| Compound | Space group | System | Functional | Remark | γ_surf [J/m^2] |
|---|---|---|---|---|---|
| (101) CaCu4Ni2 surface | I4/mmm | 3.8-Å-thick slab | vdW-DF-cx | doubtful: it includes the strain energy of another functional's geometry | 2.15 |
| (100) Br4Cs5H surface | I4/mmm | 10.1-Å-thick slab | DFT-PBEsol | - | 0.16 |
| (10-11) MgN2Zn2 surface | P-3m1 | 7.7-Å-thick slab | DFT-PBEsol | - | 1.10 |
| VNbCSn | P-6m2 | (11-20) surface, 6.3 Å film | HSE12 | doubtful: it includes the strain energy of another functional's geometry | 2.08 |
| (100) ScSnSr surface | P4/nmm | 4.8-Å-thick slab | DFT (LDA) | doubtful: it includes the strain energy of another functional's geometry | 0.86 |
| Ca2WO5 | C2 | (001) surface, 5.4 Å film | DFT-r2SCAN | - | 0.70 |
| (11-20) Al2AsBP2 surface | P3m1 | 7.4-Å-thick slab | TPSS | doubtful: it includes the strain energy of another functional's geometry | 0.76 |
| (11-20) CsIO6Ti surface | P312 | 7.8-Å-thick slab | DFT-PBEsol | - | 0.58 |